Computed values

Formula	Space group	System	Method	Remark	Result
GaPd₂BaSb	P4/nmm	-	DFT-r2SCAN	-	calculated Eg 0.00 eV
PbPt₅Si	P4/mmm	As substitutional on Si, substituted fraction x = 1/4	DFT-r2SCAN	-	substitution energy 1.74 eV
ordered NbW₀.₅Mo₀.₅	F4̄3m	neutral Nb antisite on the Mo site, cell size N_atoms = 32	rMS-RPBEl	-	average DOS within approximately ±0.4 eV of the Fermi level 0.710 states/eV per atom
ZnGeO₃	Ibam	-	MACE-MPA-0 (machine-learned potential)	doubtful: it relaxed to a cell whose proportions differ from the given one's by over 8%	cell volume per atom 14.6 Å^3/atom
CaGeO₃ perovskite	Pnma	vanadium substitutional on Ge, substituted fraction x = 1/8	AM05	doubtful: it includes the strain energy of another functional's geometry	substitution energy -1.95 eV
MnPdO4	P21/c	-	DFT-PBEsol	doubtful: it relaxed to a cell whose proportions differ from the given one's by over 8%	largest atomic spin magnetic moment 2.258 μ_B
(101̄0)-oriented BiSn₂Cu₃ surface	P6₃/mmc	3.6 Å thick film	HISS	-	calculated Eg 0.00 eV
Ca2MoAgO6	C2/m	-	rMS-RPBEl	doubtful: it includes the strain energy of another functional's geometry	formation enthalpy -1.86 eV atom⁻¹